DFT results

zinc tungstate (ZnWO₄) (P2/c), substitutional calcium on the zinc site, 1 in 4
functional: DFT (r2SCAN)
substitution energy: -3.76 eV

Mg2HgZnTe4 (P-4m2), Cd substituting for Zn, 1 in 4
functional: DFT (LDA)
remark: doubtful: it includes the strain energy of another functional's geometry
substitution energy: -0.05 eV

L12 TiPt3 (Pm-3m), Zn substituting for Ti, 1 in 8
functional: optB86b-vdW
remark: doubtful: it includes the strain energy of another functional's geometry
substitution energy: 1.12 eV

Na₂H₄NiSe₂O₁₀ (P1̄), substitutional niobium on the selenium site, 1 in 4
functional: DFT (r2SCAN)
remark: doubtful: two programs disagree under PBEsol
substitution energy: -5.42 eV